Computed values

Within LAK on r²SCAN geometries, an H atom (neighbours Ga at 1.61 Å (which has 3 O), Zn at 1.94 Å (4 O); nearest O at 2.64 and 2.75 Å) at an O vacancy holding one H (charge +1; as H on metal; the missing O was bonded to 1 In, 1 Ga and 2 Zn; nearest metals Ga at 1.9 Å, Zn at 2.3 Å, Zn at 2.4 Å, In at 2.5 Å and Zn at 3.2 Å) in non-crystalline InGaZnO4 (remark: such values missed their lab check, which had only other elements; a learned potential made the glass) is found to have a NQCC C_Q for ²H of 0.072 MHz and an EFG tensor asymmetry of 0.18. Within PBE0-D3(BJ)//ωB97X-D3(BJ), the gas-phase dissociative electron attachment e⁻ + nBuSH → CH2CH2SH + C2H5⁻ (parent molecule: 1-butanethiol) (remark: not checked against measurements) is found to have a thermochemical onset at 0 K of 3.94 eV. Carbon replacing oxygen adjacent to carbon replacing oxygen in quartz (silicon dioxide) in P3221, No. 154 (charge -1, C1 symmetry, local vibrational mode: the 2nd highest of 2, shared by the defect's C and C, in a phonon gap) was studied in r²SCAN (remark: its lab check passed, but had no case like this), where its harmonic frequency ω equals 946 cm^-1 and its wavenumber ν̃ in the harmonic approximation (Si-30 replacing one Si-28 atom 1.80 Å away from the defect's C) equals 942 cm^-1. Within PBEsol ΔSCF on r²SCAN+rVV10 geometries, a C atom (in C3H9Si; bonded to 3 H and Si; one of 3 alike) of reacted SiHMe3 (split into C3H9Si (on O) and H (on Ru)) on Ru(0001)-(2×2) with 0.25 ML of O in hcp sites (0.99 nm⁻² coverage) (remark: not checked against measurements; other products may be lower; the hole is probably overscreened in this small cell) is found to have a core-level C 1s binding-energy shift (relative to C bonded to 3 H and Si in gaseous SiHMe3, after adding the adsorbate-free surface's work function) of -0.58 eV. Within B2GP-PLYP-D3(BJ)//ωB97X-D3(BJ), gaseous InEt2 (name: diethylindium) (remark: not checked against measurements) is found to have an IP_vert of 6.55 eV, an adiabatic IE of 5.63 eV, an electron affinity (vertical) of 0.83 eV, an AEA of 1.26 eV and an anion VDE of 1.47 eV. A Ga atom (bonded to 4 O; 3.28 Å from the defect) at an O vacancy holding one H (charge +1; as H on metal; the missing O was bonded to 3 In and 1 Zn; nearest metals Zn at 1.8 Å, In at 2.2 Å, In at 2.4 Å, In at 2.6 Å and In at 3.2 Å) in amorphous In-Ga-Zn oxide (In:Ga:Zn = 2:1:2) was studied in r²SCAN (remark: such values missed their lab check; a learned potential made the glass; the sign means little, as η is near 1), where its gallium-71 quadrupolar coupling C_Q equals 16.5 MHz and its EFG tensor asymmetry equals 0.99. Within HISS, Se on Si's site next to interstitial O in diamond cubic Si in Fd-3m (net spin 1 μB at charge +1 and 0 μB at charge 0) (remark: this method missed its lab check) is found to have a (+/0) CTL above the VBM of 1.28 eV and a donor ionization energy (+/0) of 0.15 eV. Al(dmap)(CH3) adsorbed on Al-terminated θ-CuAl2(001) precovered with 10.9 O per nm² (1.83 nm² cell, dmap: 1-dimethylamino-2-propoxide) was studied in rev-vdW-DF2 (remark: this method missed its lab check on clean surfaces; the surface itself rearranges; the layer rearranges into a lower form than its reference; the clean surface's cell may differ in width), where its weakening of adsorption relative to the clean surface (positive if weaker) equals -1.09 eV. Within TASK, near-interfacial V_O defect with one H atom added, a-HfO2 on a-InGaZnO4 (2.4 Å into the a-InGaZnO4 from interface 1) (remark: one site in one model; shallow levels aren't counted; the passivant doesn't stay bonded at the defect; includes a wider rearrangement of the stack; its depth differs with its charge) is found to have a stable defect charge at EF − EV = 0, with EV that of a-InGaZnO4 of 3 e and a thermodynamically stable charge state for EF at the a-InGaZnO4 CBM of 1 e. The reaction Si-Si + HF → Si-F + H-Si of one molecule with one Si-Si bond in amorphous SiO_x (x = 1.75) in a supercell of composition Si40O70 (at one 2.29 Å bond picked for a low transition state, with the attacked Si bonded to 3 O and 1 Si, and the leaving Si to 3 O and 1 Si at angles of 100°, 109° and 120° to the bond, at the transition state) was studied in r²SCAN+rVV10 (remark: the glass is a bond-switching model; other bonds change too), where its imaginary vibrational frequency with the remaining glass atoms frozen equals 787 cm^-1, its distance of the leaving Si from the Si under attack equals 2.56 Å, its interatomic distance from the attacked Si center to the F of the reacting molecule equals 2.22 Å, its d(F_molecule–H_transferred) equals 1.27 Å and its separation between the departing silicon and the hydrogen being transferred equals 1.74 Å. Within r²SCAN, the hcp Ru(0001) / 4 atomic planes of hcp Re(0001) / hcp Ru(0001) junction (lowest layer listed first, strain within 1.3%, close-packed rows parallel) (remark: this method missed its lab check; an idealized interface) is found to have a work of adhesion between the Re and the upper Ru of 5.98 J/m². a Ga dangling bond (backed by three N) near the interface of SiO2 on GaN(1-100) (0.7 Å into the GaN from interface 1, total charge 0, reaction: Ga• + H2 → Ga-H + H) was studied in HISS (remark: one path at one site in one model; the end was held apart, and is no minimum; a doubtful saddle; no saddle lies above both ends; not checked against measurements), where its reverse barrier equals 0.00 eV. O-vacancy defect in an a-In-Zn-O film composition of In:Zn = 1:5 (atomic) (structure 6, 150 atoms per cell) was studied in HSE06 (remark: a learned potential made the glass; not checked against measurements), where its percolation threshold energy for long-range hopping above the most stable site, charge state +2 equals 1.15 eV. Pca2₁ Hf0.5Zr0.5O2 with 6.25% Ge on the cation sites (εxx = εyy = -2% referred to the polar phase's (001) plane, this phase's own lowest-energy orientation, one SQS realization, Hf15Zr15Ge2O64) was studied in r²SCAN+rVV10 (remark: not checked against measurements), where its total energy difference with respect to the Pca2_1 ferroelectric film equals -9.5 meV per formula unit. Within PBEsol on HSE06 geometries, carbon replacing silicon adjacent to carbon replacing silicon in beta-trisilicon tetranitride (charge -1, spin 1/2, about C1 symmetry, nucleus: Si with 4 N at 1.72 to 1.74 Å, 2.58 Å from the atom with the most spin) (remark: this charge is never the stable one) is found to have a spin density integrated over the atom's Voronoi cell of 0.033 electrons. the reaction CHC* → C2* + H* on Si-terminated tetragonal MoSi2(112) was studied in optB88-vdW//rev-vdW-DF2 (remark: not checked against measurements), where its reaction energy for separately adsorbed reactants and products equals 1.02 eV. Within PBE0-D3(BJ), the gas-phase reaction SnI4 + H2O → SnI3(OH) + HI (remark: not checked against measurements; the saddle lies below the separated products; the barrier from the reactants' complex may be much higher) is found to have a ΔH‡ (298 K), one step, relative to separated reactants of 84.5 kJ/mol and an entropy of the transition state relative to the separated reactants at 298 K and 1 bar, single step of -126 J/(mol K). TaF5/AlI3/H2 thermal ALD of Al3Ta (dosed in that order) on Al-terminated Al3Ta(110) (doses: 10 Pa for 2 s then 100 Pa for 10 s then 100 Pa for 10 s, with 5 s purges) was studied in a mean-field microkinetic model on rev-vdW-DF2 (worse than guessing on published processes) (remark: this model missed its lab check; no growth of Al3Ta, with solid AlF3 favoured; that may be false, as this functional puts deposition too far uphill; not yet steady), where its net Al atom uptake per ALD cycle at 100 °C equals -0.0075 atoms/nm² and its net Ta atom uptake per ALD cycle at 100 °C equals 0.00 atoms/nm². wurtzite GaN alloyed with Sc at 25% of the cation sites ((0001) layer biaxially strained by -1%, one quasi-random Ga36Sc12N48 structure, one polar domain) was studied in PBEsol (remark: not checked against measurements), where its elastic constant C11 equals 296 GPa, its elastic constant C12 equals 145 GPa, its elastic constant C13 equals 120 GPa, its elastic constant C33 equals 278 GPa and its elastic constant C44 equals 72 GPa. Within ωB97X-D3(BJ), gaseous ZnCl2(AsH3) (name: (arsine)dichlorozinc) is found to have a net Hirshfeld charge on the Zn atom of 0.43 e, a Hirshfeld charge on each Cl atom of -0.34 e and a Hirshfeld charge on the arsine ligand of 0.26 e. HBr* → Br* + H* on Al/Sc-terminated Al3Sc(111) was studied in rev-vdW-DF2 (remark: this method missed its lab check; the saddle is mainly another motion than the bond's breaking), where its activation barrier relative to the adsorbed reactant equals 0.02 eV and its Ea,app (from the gas-phase reactant) equals -0.38 eV. A Ga atom (bonded to 4 O; 3.78 Å from the defect) at an O vacancy holding one H (charge -1; as H on metal; the missing O was bonded to 2 In and 1 Ga; nearest metals In at 1.8 Å, In at 2.1 Å, Ga at 2.1 Å, In at 3.7 Å and Ga at 3.7 Å) in a-InGaO (In:Ga = 1:1) was studied in LAK on r²SCAN geometries (remark: such values missed their lab check; a learned potential made the glass; metals trap two of the electrons, and in HSE06 such forms are almost never as stable as charge +1), where its gallium-71 quadrupolar coupling C_Q equals 21.6 MHz. Within LAK + Boltzmann transport with a constant mean free path, tetragonal Al2 B1 La1 Ru2 in P4/mmm, No. 123 (r2SCAN-relaxed structure) (remark: the same calculation in r2SCAN missed its lab check) is found to have a normal Hall coefficient at 295 K (low field along a, negative for n-type conduction) of 8.31 ×10⁻¹⁰ m³/C, an ordinary weak-field Hall coefficient at 295 K with the field along the c axis (negative for electron-like carriers) of 1.65 ×10⁻¹⁰ m³/C and an orientationally averaged weak-field ordinary Hall coefficient at 295 K of 6.09 ×10⁻¹⁰ m³/C. Within r²SCAN, Ga substituting for Au at the unstable stacking fault for 1/6[11-2] slip on (111) in cubic Au (gold) in Fm-3m, No. 225 (remark: not checked against measurements) is found to have a ΔE_seg (site adjacent to the fault plane, nearest position, negative = segregation favored) of -0.048 eV and a Δγ per 1% of sites (dilute random solution estimate) of -3.1 mJ/m².